With GGA-PBEsol, we obtain for SiGeO4 [P1] a lowest zone-center optical phonon frequency (negative if imaginary) of 61.82 cm-1, a relative permittivity εr (electronic contribution, averaged over directions) of 2.799 and a direction-averaged n(0) of 1.673.